tetragonal MgYSn2 (space group I-42m), neutral Y-on-Mg antisite defect, relative to the pure elements, supercell of 32 atoms | GGA-PBEsol | formation enthalpy -0.7 eV
tetragonal LaRu2Sb2 (space group I4/mmm) | N12 | N(E) within ~0.2 eV of EF 0.492 states/eV per atom
tetragonal Rh3NiGa2(110) (space group P4/mmm), 6.3 Å thick film | HSE | N(E) within ~0.2 eV of EF 0.220 states/eV per atom | electron spin polarization in an energy window around EF 0.47 % | maximum site-projected spin moment 1.407 Bohr magnetons
Sc2WBiO8 (space group Cmmm) | GGA-PBEsol | bulk modulus 172 GPa
Zr4Au4AlGa3 (space group P-43m) | r²SCAN | shear modulus (VRH average) 55.79 GPa | VRH-averaged elastic modulus E 146.2 GPa | alloy formation enthalpy from the F-43m parent compounds ZrAuGa and ZrAuAl -0.322 meV atom⁻¹ | isotropic Poisson ratio (VRH) 0.310 | longitudinal sound speed in the polycrystalline material 4.658 km s⁻¹ | isotropic aggregate VS 2.443 km s⁻¹
InGa2Sb3 (space group P3m1), Sn substituting for Sb (site 3 of 6), 1 in 18 | HSE | calculated largest Eg near the Fermi energy 0.210 eV | calculated E_LUMO − E_HOMO 0.000 eV
monoclinic Ga2SSeTe (space group Cm) | GW (G0W0@r2SCAN) | calculated smallest valence-to-conduction band gap at the same k-point 1.888 eV
tetragonal TaNb14Rh (space group P4/mmm), neutral Nb vacancy (site 3 of 5), relative to the pure elements, supercell of 32 atoms | r²SCAN | formation enthalpy 3.1 eV